Simulation summary

- α-cristobalite SiO$_2$(101) slab with single (Q3) silanols at a coverage of 4.9 nm⁻², C atom (in C8H19MoN2O; bonded to N and 3 C; one of 2 alike) of the adsorbed product of the step O-Mo(NtBu)2(NMe2)* + H2O → O-Mo(NtBu)2(OH)* + HNMe2 (earlier: Mo(NtBu)2(NMe2)2 binds at O-H and loses NMe2 as HNMe2), surface concentration Γ = 0.61 nm⁻²: HSE06 ΔSCF on r²SCAN+rVV10 geometries (remark: not checked against measurements; the product may have lower forms) core-level C 1s binding-energy shift (relative to C bonded to N and 3 C in gaseous Mo(NtBu)2(NMe2)2) 0.43 eV
- pristine p(2×2)-reconstructed Si(100) with buckled dimers, C atom (bonded to 3 C) of intact adsorbed Pt(MeCp)Me3, surface concentration Γ = 0.85 nm⁻²: r²SCAN ΔSCF on r²SCAN+rVV10 geometries (remark: not checked against measurements; partly dissociated, with a bond stretched by over 18%; at best metastable, as a reacted form is lower; less sure, as electrons probably drifted into a level that the hole pulls down) core-level C 1s binding-energy shift (relative to C bonded to 3 C and Pt in gaseous Pt(MeCp)Me3) -1.02 eV, final-state (screening) part of the C 1s shift (relative to C bonded to 3 C and Pt in gaseous Pt(MeCp)Me3) -1.31 eV
- bare α-Al2O3(0001), C atom (bonded to 2 C and N) of intact adsorbed aniline, coverage 0.73 per nm²: PBEsol ΔSCF on r²SCAN+rVV10 geometries (remark: not checked against measurements) core-level C 1s binding-energy shift (relative to C bonded to N and 2 C in gaseous aniline) 0.55 eV
- Ru(0001) slab with an ordered (2×2) overlayer of O adatoms in threefold hcp positions (¼ monolayer), C atom (bonded to 3 H and N; one of 8 alike) of intact adsorbed Hf(NMe2)4, surface concentration Γ = 0.99 nm⁻²: PBEsol ΔSCF on r²SCAN+rVV10 geometries (remark: not checked against measurements) core-level C 1s binding-energy shift (relative to C bonded to 3 H and N in gaseous Hf(NMe2)4, after adding the adsorbate-free surface's work function) -0.74 eV
- amorphous HfO2 with 6.7 OH per nm², C atom (bonded to 3 H and C; one of 3 alike) of intact adsorbed GaEt3, coverage 0.84 per nm²: HSE06 ΔSCF on r²SCAN+rVV10 geometries (remark: not checked against measurements; one small patch, and a learned potential made the glass) core-level C 1s binding-energy shift (relative to C bonded to 3 H and C in gaseous GaEt3) -1.50 eV
- bare RuAl (110) substrate, C atom (in C14H17Ru; bonded to 2 C and Ru, and to Ru of the surface) of reacted Ru(EtCp)2 (split into C14H17Ru (on Al and Ru) and H (on Ru)), surface concentration Γ = 1.00 nm⁻²: PBEsol ΔSCF on r²SCAN+rVV10 geometries (remark: not checked against measurements; other products may be lower) core-level C 1s binding-energy shift (relative to C bonded to H, 2 C and Ru in gaseous Ru(EtCp)2, 1.43, 1.43 and 2.18 Å from its heavy neighbours, after adding the adsorbate-free surface's work function) -0.66 eV
- pristine molybdenum (110) substrate, C atom (bonded to 2 O and C, and to Mo of the surface) of intact adsorbed EtCOOH, surface concentration Γ = 0.89 nm⁻²: PBEsol ΔSCF on r²SCAN+rVV10 geometries (remark: not checked against measurements) core-level C 1s binding-energy shift (relative to C bonded to 2 O and C in gaseous EtCOOH, after adding the adsorbate-free surface's work function) -3.49 eV
- nitrogen-containing SiO$_2$ on the ±(0001) surfaces of 4H-SiC, C atom (bonded to 2 O at 1.37 to 1.39 Å and 2 Si at 1.90 to 1.92 Å; bonded to the added O; 0.5 Å into the 4H-SiC from the interface at the C face (000-1) of 4H-SiC) at interstitial O (charge 0; 0.5 Å into the 4H-SiC from the interface at the C face (000-1) of 4H-SiC) in a stack: r²SCAN ΔSCF on HSE06 geometries (remark: atoms' shifts narrowly missed their lab check; one small model of the interface; a lower structure may be missing) core-level C 1s binding-energy shift (relative to the mean line inside the 4H-SiC without the defect) 3.84 eV
- 4H-silicon carbide, B replacing Si adjacent to O replacing C, 4H polytype, charge +1, on the Si site with 4 C at 1.88 to 1.89 Å and the C site with 4 Si at 1.88 to 1.90 Å, atom: C with 1 B at 1.63 Å and 3 Si at 1.91 to 1.92 Å, 1.6 Å from the defect: HSE06 ΔSCF on r²SCAN geometries (remark: such values missed their lab check) core-level C 1s binding-energy shift (relative to the same site in the perfect crystal) 0.52 eV, core-level C 1s binding-energy shift (relative to the mean over C's sites in the perfect crystal) 0.49 eV
- β-Si$_3$N$_4$(0001) (6.0 NH$_2$/nm², 6.0 NH/nm²), C atom (in C4H8O; bonded to H, O and C, and to N of the surface) of reacted butanal (turned into C4H10NO (with NH2 from the slab, on Si)), surface concentration Γ = 0.67 nm⁻²: r²SCAN ΔSCF on r²SCAN+rVV10 geometries (remark: not checked against measurements; other products may be lower) core-level C 1s binding-energy shift (relative to C bonded to H, O and C in gaseous butanal) -2.20 eV, initial-state part of the C 1s shift (relative to C bonded to H, O and C in gaseous butanal) -0.51 eV, final-state (screening) part of the C 1s shift (relative to C bonded to H, O and C in gaseous butanal) -1.69 eV
- pristine tungsten (110) substrate, C atom (in CH3; bonded to 3 H, and to 3 W of the surface; one of 2 alike) of reacted HfCp2Me2 (split into C10H10Hf (on W) and 2 × CH3 (on W)), surface concentration Γ = 0.88 nm⁻²: RPBE ΔSCF on r²SCAN+rVV10 geometries (remark: not checked against measurements; other products may be lower) core-level C 1s binding-energy shift (relative to C bonded to 3 H and Hf in gaseous HfCp2Me2, after adding the adsorbate-free surface's work function) 0.68 eV
- clean NiSi(010) slab (Miller indices referred to the Pnma cell with b shortest), C atom (bonded to 2 F and C, and to Si of the surface; one of 2 alike) of intact adsorbed hexafluorobutadiene, surface concentration Γ = 0.89 nm⁻²: RPBE ΔSCF on r²SCAN+rVV10 geometries (remark: not checked against measurements; the thin slab distorts; the surface is metastable, as it has a lower form; at best metastable, as a reacted form is lower) core-level C 1s binding-energy shift (relative to C bonded to 2 F and C in gaseous C4F6, after adding the adsorbate-free surface's work function) -3.01 eV
- bare Cu(111), C atom (in C6H6N; bonded to H and 2 C, and to Cu of the surface) of the adsorbed product of the step aniline → NHPh* + H* (aniline dissociates at a bond to H), coverage 1.14 per nm²: PBEsol ΔSCF on r²SCAN+rVV10 geometries (remark: not checked against measurements; the product may have lower forms) core-level C 1s binding-energy shift (relative to C bonded to H and 2 C in gaseous aniline, 1.39 and 1.40 Å from its heavy neighbours, after adding the adsorbate-free surface's work function) -0.74 eV